Formula & Space group & System & Theory & Density of states N(E) averaged over approximately EF ± 0.2 eV [states/eV per atom] \\
\hline
SrCaPt2Ga & Imm2 & biaxially strained by -1.5% in the (010) plane & TM & 0.398 \\